Simulation summary

ZnPdO₃ (R3̄) was studied in hybrid DFT (HSE06), where its volume per atom equals 10.6 A^3/atom.

Within RPBE, the (112) surface of D022 TaPt3 (I4/mmm) is found to have a RPBE adsorption energy of CO of -1.14 eV.